1. ZrWS4 [P2/m]: optB88-vdW density of states within about 0.2 eV of the Fermi level 0.547 states/eV per atom
2. Al1 As2 Ga2 P1 [Cm, #8]: PBEsol shear modulus (Hill average) 44.52 GPa, Young's modulus (Hill average) 111.5 GPa, Poisson's ratio (Hill average) 0.252, Vickers hardness (empirical estimate) 6.722 GPa, longitudinal speed of sound in a polycrystal 5.532 km/s
3. barium magnesium sulfide BaMg2S3 [P-3m1, #164]: PBEsol+D3(BJ) mean electron effective mass 0.45 m_e
4. Ag4 Br1 Cl3 [Pm-3m, #221]: PBEsol static dielectric constant 14
5. B1 Cs1 N2 Na2 [I4/mmm, #139]: WC (remark: doubtful) hole mass (harmonic mean over directions) 2.906 m_e
6. Nb-Au compound NbAu [Pmma, #51]: r2SCAN volume 17 Å³/atom
7. γ′-Ni3Ga: PBEsol+DMFT largest lasting moment of a d shell in the paramagnet 0.166 μB, largest instantaneous moment of a d shell 1.012 μB, mass enhancement of the quasiparticles 1.721
8. Zr-Ti-Cu compound Zr2TiCu [P4/mmm, #123]: SevenNet-0 (machine-learned potential) (remark: doubtful: it relaxed to a cell whose proportions differ from the given one's by over 8%) elastic constant C44 27.76 GPa, Poisson's ratio (Hill average) 0.417, longitudinal speed of sound in a polycrystal 4.702 km/s, transverse speed of sound in a polycrystal 1.773 km/s, elastic Debye temperature 223.8 K
9. scandium gallium oxide ScGaO3 [R-3, #148]: HSE06 calculated smallest direct gap 6.288 eV
10. Cd-La-Y-Al compound CdLaYAl [F-43m, #216]: PBEsol volume 26 Å³/atom
11. In-Sn compound InSn [P4/mmm, #123], P = 1 GPa: PBEsol density of states within about 0.2 eV of the Fermi level 0.495 states/eV per atom, mean Fermi velocity 11.74 10⁵ m/s
12. La-Au-Zn compound LaAu5Zn [I-4m2, #119]: PBEsol bulk modulus 128 GPa